{"formula": "PtCu₃Al₃", "sg": "R3m, rhombohedral", "xc": "HSE06", "formation energy from the elements [eV per atom]": -0.3}
{"formula": "IrAuS₄", "sg": "P2/m, monoclinic", "case": "(001) in-plane biaxial strain of +2.25%, no out-of-plane cell relaxation", "xc": "HSE06", "electron effective mass [m0]": 0.52}
{"formula": "K₂Ag", "sg": "P6/mmm, hexagonal", "xc": "BLYP", "calculated electronic band gap [eV]": 0.0}
{"formula": "CsLiCdF₆", "sg": "P-31c, trigonal", "xc": "LDA", "electronic DOS in a window of about ±0.4 eV centered on the Fermi energy [states/eV per atom]": 0.897}
{"formula": "Hf₄SnC₃", "sg": "P6₃/mmc, hexagonal", "xc": "TPSS", "calculated electronic band gap [eV]": 0.0}
{"formula": "NiVO₄", "sg": "P2/c, monoclinic", "case": "at p = 6 GPa", "xc": "WC", "electronic DOS in a window of about ±0.4 eV centered on the Fermi energy [states/eV per atom]": 0.412, "DOS spin polarization near EF [%]": 39.65, "maximum local spin moment [μB]": 0.672}
{"formula": "Pb₂Ge₃HgTe₆", "sg": "C2/m, monoclinic", "xc": "vdW-DF-cx", "electronic DOS in a window of about ±0.4 eV centered on the Fermi energy [states/eV per atom]": 0.292}
{"formula": "MnAl", "sg": "Pm-3m", "case": "-0.5% biaxial strain in the (110) plane", "xc": "SevenNet-l3i5 (machine-learned potential)", "E(ε) − E(0) [meV atom⁻¹]": 0.457, "average in-plane stress (tensile positive) [GPa]": -1.165}